ZrPd6Sb in P4/mmm by GGA-PBEsol -> bulk modulus 184 GPa
GaGeSb2 in R-3m, rhombohedral by HSE -> bulk modulus 66 GPa
Ti2GeO6 in P-31m by MACE-MPA-0 (machine-learned potential) -> bulk modulus 210 GPa
BeMn3Se4 in Cm, monoclinic by GGA-PBEsol -> bulk modulus 53 GPa
C4Hf2SnTi in P3m1, trigonal by GGA-PBEsol -> bulk modulus 151 GPa
AuNi7 in Fm-3m by EAM (force field) -> bulk modulus 168 GPa
F6GaPt in C2/m, monoclinic by rVV10 -> bulk modulus 46 GPa
AlIn4N5 in I-4m2, tetragonal by PET-OMAD-S (machine-learned potential) -> bulk modulus 143 GPa
CaLa2Mg in Fm-3m, cubic by MACE-MPA-0 (machine-learned potential) -> bulk modulus 31 GPa
As2GeSb2SiZn2 in C2, monoclinic by MACE-MPA-0 (machine-learned potential) -> bulk modulus 55 GPa
Cu3Rh2 in R-3m, rhombohedral by PET-MAD-S 1.6 (machine-learned potential) -> bulk modulus 165 GPa
Ba3S2Se4Sr3 in C2, monoclinic by HISS -> bulk modulus 45 GPa
CsSnTeS2 in P1 by r²SCAN -> bulk modulus 15 GPa
Ti5Mn3Ge4 in C2/m by PET-OMat-S (machine-learned potential) -> bulk modulus 135 GPa
Rb2Na2Mg3ZnAs4 in Fmm2 by GGA-PBEsol -> bulk modulus 23 GPa
titanium monoselenide in P-6m2, hexagonal by r²SCAN -> bulk modulus 123 GPa